{"compound": "the reaction Mo((CH3)3CN)2* → Mo((CH3)3CN)* + (CH3)3CN* on Si-terminated hexagonal MoSi2(10-11)", "method": "harmonic transition-state theory on r2SCAN+rVV10//rev-vdW-DF2", "remark": "the same calculation in rev-vdW-DF2 missed its lab check on barriers", "log10 of the forward rate coefficient in s⁻¹ at 200 °C": 6.0, "log10 of the forward rate coefficient in s⁻¹ at 300 °C": 7.3, "log10 of the forward rate coefficient in s⁻¹ at 400 °C": 8.2, "log10 of the reverse rate constant in s⁻¹ at 300 °C, per site at unit coverages": 3.2}
{"compound": "Ti(NH2)I* + H* -> Ti(NH2)* + HI* on N/Ti-terminated TiN (100)", "method": "harmonic transition-state theory on r2SCAN+rVV10//rev-vdW-DF2", "remark": "the same calculation in rev-vdW-DF2 missed its lab check on barriers; no saddle, and the path may rise further", "log10 of the forward rate coefficient in s⁻¹ per surface site at 200 °C, for unit coverages of the reactants": -17.3, "log10 of the forward rate coefficient in s⁻¹ per surface site at 300 °C, for unit coverages of the reactants": -11.8, "log10 of the forward rate coefficient in s⁻¹ per surface site at 400 °C, for unit coverages of the reactants": -7.9, "log10 of the reverse rate constant in s⁻¹ at 300 °C, per site at unit coverages": 13.1}
{"compound": "SiO_ads → O_ads + Si_ads on the (211) surface of iridium", "method": "harmonic transition-state theory on rev-vdW-DF2", "remark": "this method missed its lab check on barriers; the saddle has no imaginary mode on a rigid slab", "log10 of the forward rate coefficient in s⁻¹ at 200 °C": -0.6, "log10 of the forward rate coefficient in s⁻¹ at 300 °C": 1.8, "log10 of the forward rate coefficient in s⁻¹ at 400 °C": 3.5, "log10 of the reverse rate constant in s⁻¹ at 300 °C, per site at unit coverages": 1.7, "log10 of the reactive sticking coefficient at 300 °C": 0.0}
{"compound": "dissociation of adsorbed WOCl3 into adsorbed WOCl2 and Cl on W(110)", "method": "harmonic transition-state theory on r2SCAN+rVV10//rev-vdW-DF2", "remark": "the same calculation in rev-vdW-DF2 missed its lab check on barriers; further bonds break past the saddle", "log10 of the forward rate coefficient in s⁻¹ at 200 °C": 10.7, "log10 of the forward rate coefficient in s⁻¹ at 300 °C": 11.1, "log10 of the forward rate coefficient in s⁻¹ at 400 °C": 11.3, "log10 of the reverse rate constant in s⁻¹ at 300 °C, per site at unit coverages": 6.3}